{"formula": "Ni₂CuAl₃", "sg": "No. 65", "xc": "EAM (force field)", "lowest optical-branch frequency at the BZ center (negative for an imaginary mode) [cm-1]": -47.60}
{"formula": "PtPdSi₂", "sg": "No. 26", "xc": "DFT (PBE)", "lowest optical-branch frequency at the BZ center (negative for an imaginary mode) [cm-1]": 46.83}
{"formula": "Pb₃SSeTe", "sg": "No. 107", "xc": "DFT (PBEsol)", "lowest optical-branch frequency at the BZ center (negative for an imaginary mode) [cm-1]": -44.83}
{"formula": "InAlNSb", "sg": "No. 160", "xc": "PET-MAD-S 1.6 (machine-learned potential)", "lowest optical-branch frequency at the BZ center (negative for an imaginary mode) [cm-1]": 71.78}
{"formula": "FeCo₂Pd", "sg": "No. 99", "xc": "DFT (PBE)", "lowest optical-branch frequency at the BZ center (negative for an imaginary mode) [cm-1]": 108.2}
{"formula": "CoAg", "sg": "P-6m2", "xc": "EAM (force field)", "lowest optical-branch frequency at the BZ center (negative for an imaginary mode) [cm-1]": 107.3}
{"formula": "ordered Hf₀.₅Ti₀.₅N", "sg": "No. 129", "xc": "DFT (PBE)", "lowest optical-branch frequency at the BZ center (negative for an imaginary mode) [cm-1]": 114.8}
{"formula": "ordered In₀.₆Ga₀.₄As", "sg": "No. 8", "xc": "DFT (PBE)", "lowest optical-branch frequency at the BZ center (negative for an imaginary mode) [cm-1]": 47.50}